Calculated properties

Within HSE06, LiLa2CoO6 (R-3) is found to have a HSE06 maximum zone-center phonon frequency without the non-analytical term correction of 692 1/cm.